Simulation summary

r²SCAN gives zeta-phase Ta4C3 a density of 14.68 g/cm³, an energy above competing phases of -2 meV/atom, a cohesive energy of 8.52 eV/atom and a states at Fermi level of 0.20 per eV per atom.
AMSET (on HSE06's bands) gives Ba4BiAsO in I4mm, tetragonal a mobility of electrons in the photodiode of 61.9 cm²/(V s) and a mobility of holes in the photodiode of 60.6 cm²/(V s).